Within HSE06, trigonal BeZn$_5$S$_5$Se (P3m1) is found to have an electron effective mass m* of 0.22 m0. orthorhombic ordered Ba$_{0.25}$Sr$_{0.75}$Se$_{0.25}$Te$_{0.75}$ (Amm2) (-2% biaxial strain in the (010) plane) was studied in GLLB-SC (remark: doubtful), where its electron effective mass m* equals 0.38 m0. Within PBEsol, gamma-dinickel orthosilicate (+1% biaxial strain in the (001) plane) (remark: doubtful) is found to have an electron effective mass m* of 0.98 m0. CaWO4 (I41/a) was studied in r2SCAN, where its electron effective mass m* equals 3.38 m0. Within HSE06, monoclinic PbCrF$_4$ (C2/m) is found to have an electron effective mass m* of 0.55 m0. tetragonal SrScAlSe$_4$ (P4/nbm) was studied in r2SCAN (remark: doubtful), where its electron effective mass m* equals 1.46 m0. tetragonal Mn$_2$SnSe$_4$ (I$\bar{4}$2m) was studied in r2SCAN, where its electron effective mass m* equals 0.80 m0. Within PBEsol, Sr2ZrPbO6 (Pmma) is found to have an electron effective mass m* of 0.40 m0. InGaWO6 (P-31c) was studied in PBEsol, where its electron effective mass m* equals 1.27 m0. Within PBEsol, orthorhombic zirconium oxide (ZrO$_2$) (Pca2$_1$) (-3% biaxial strain in the (010) plane) is found to have an electron effective mass m* of 1.53 m0. Sr3HfGeO7 (I4mm) was studied in r2SCAN, where its electron effective mass m* equals 0.54 m0. Within rVV10, monoclinic C$_4$Se$_6$ (P2$_1$/c) (remark: doubtful) is found to have an electron effective mass m* of 1.37 m0. CsLaPbF6 (P321) (P3 order with 40% unlike pairs) was studied in r2SCAN, where its electron effective mass m* equals 0.80 m0. rhombohedral AsInS$_2$ (R3m) was studied in LAK, where its electron effective mass m* equals 0.43 m0. Within vdW-DF, hexagonal copper chromium disulfide (CuCrS$_2$) (P6$_3$/mmc) is found to have an electron effective mass m* of 0.86 m0. rhombohedral Ca$_2$LaBiO$_6$ (R$\bar{3}$) was studied in TM (remark: doubtful), where its electron effective mass m* equals 0.62 m0. Experimentally, unstrained ZnSe (F-43m) has an electron mass of 0.1451 m_e (polaron mass, cyclotron resonance). wurtzite zinc monoselenide (P6$_3$mc) (-2.25% uniaxial strain along [1-100]) was studied in r2SCAN, where its electron effective mass m* equals 0.13 m0. Within HSE06+D3(BJ), triclinic C$_7$H$_9$NO$_2$Se (P1) (on the lattice of C7H9NO2S) (remark: doubtful) is found to have an electron effective mass m* of 2.36 m0. orthorhombic C$_{14}$H$_8$N$_2$Se$_3$ (Pca2$_1$) was studied in HSE06+D3, where its electron effective mass m* equals 2.74 m0. tetragonal Tl$_2$MgBr$_2$Cl$_2$ (I4/mmm) was studied in r2SCAN, where its electron effective mass m* equals 0.47 m0. Within r²SCAN+D3(BJ), hexagonal Sb$_2$Si$_3$S$_9$ (P6$_3$/m) is found to have an electron effective mass m* of 0.78 m0. Within HISS, orthorhombic C$_4$H$_{10}$N$_2$O$_4$ (Pccn) (+2% biaxial strain in the (010) plane) is found to have an electron effective mass m* of 2.61 m0. Within LDA, W4Se5Te3 (Cm) (+2.4% uniaxial strain along [010]) is found to have an electron effective mass m* of 0.53 m0. Within r²SCAN+D3(BJ), C10H12N2S4 (P-1) is found to have an electron effective mass m* of 1.96 m0.